DFT results

cubic tin telluride
functional: LDA
bulk modulus B: 52 GPa
lab value: bulk modulus 42 GPa (NaCl type, mean cation polyhedral modulus, equals crystal's by symmetry)

Li2MnCoP2 (space group P-4m2)
functional: WC
mean density of states in a window of roughly ±0.2 eV centred on E_F: 0.550 states/eV per atom